DFT results

We ran MACE-MPA-0 (machine-learned potential) on trigonal AlSc2B3N6 (P3m1) (remark: doubtful: it includes the strain energy of another functional's geometry) and found that its formation energy per atom is -0.58 eV/atom.
When monoclinic AgW3 (P2/m) is calculated with SCAN (remark: doubtful: it includes the strain energy of another functional's geometry), the formation energy per atom is 0.58 eV/atom.